Simulation summary

Compound	Symmetry	Theory	Maximum magnetic moment on an individual atom [μ_B]	J_s [T]	abs(P(E_F)) [%]	Lowest energy among non-FM spin configurations, referenced to FM [meV per magnetic atom]
MnNa2O4	Fd-3m, No. 227	r2SCAN	0.86	0.14	100	26